Simulation summary

Crystal	Symmetry	System	Theory	Remark	Result
cubic Ta	#229	O atoms randomly occupying interstitial sites, 12.0 per 100 lattice sites	GGA-PBEsol	-	typical O–O nearest-neighbor distance 3.65 Å; typical nearest-neighbor distance from O to Ta 2.02 Å; typical Ta–Ta nearest-neighbor distance 2.75 Å
Ru2Al3	I4/mmm	randomly placed interstitial O atoms, 6.0 per 100 lattice sites	GGA-PBEsol	a cell changed shape, which a film might not allow	typical O–O nearest-neighbor distance 2.80 Å; typical nearest-neighbor distance from O to Ru 2.13 Å; typical nearest-neighbor distance from O to Al 1.78 Å; typical Ru–Ru nearest-neighbor distance 2.99 Å; typical nearest-neighbor distance from Ru to Al 2.47 Å; typical Al–Al nearest-neighbor distance 2.77 Å
cubic Rh	#225	O atoms randomly occupying interstitial sites, 2.9 per 100 lattice sites	GGA-PBEsol	-	typical O–O nearest-neighbor distance 4.64 Å; typical nearest-neighbor distance from O to Rh 1.90 Å; typical Rh–Rh nearest-neighbor distance 2.64 Å
a-Rh80O20	-	melt-quenched	GGA-PBEsol	a learned potential made the glass	typical nearest-neighbour O–O separation 2.71 Å; typical nearest-neighbour distance from O to Rh 1.98 Å; typical nearest-neighbour Rh–Rh separation 2.54 Å
a-Cu65O35	-	melt-quenched	GGA-PBEsol	a learned potential made the glass	typical nearest-neighbour O–O separation 2.89 Å; typical nearest-neighbour distance from O to Cu 1.83 Å; typical nearest-neighbour Cu–Cu separation 2.52 Å
orthorhombic Si2Zr	#63	O atoms randomly occupying interstitial sites, 11.8 per 100 lattice sites	GGA-PBEsol	-	typical O–O nearest-neighbor distance 3.28 Å; typical nearest-neighbor distance from O to Zr 2.14 Å; typical nearest-neighbor distance from O to Si 1.67 Å; typical Zr–Zr nearest-neighbor distance 3.61 Å; typical nearest-neighbor distance from Zr to Si 2.70 Å; typical Si–Si nearest-neighbor distance 2.40 Å
hexagonal CW	#187	O randomly substituted for C, 11.8 per 100 lattice sites, or 24% of the C sites	GGA-PBEsol	-	typical O–O nearest-neighbor distance 2.74 Å; typical nearest-neighbor distance from O to C 2.79 Å; typical nearest-neighbor distance from O to W 2.16 Å; typical C–C nearest-neighbor distance 2.85 Å; typical nearest-neighbor distance from C to W 2.16 Å; typical W–W nearest-neighbor distance 2.80 Å
Ti	P63/mmc	randomly placed interstitial O atoms, 3.1 per 100 lattice sites	GGA-PBEsol	-	typical O–O nearest-neighbor distance 4.88 Å; typical nearest-neighbor distance from O to Ti 2.05 Å; typical Ti–Ti nearest-neighbor distance 2.83 Å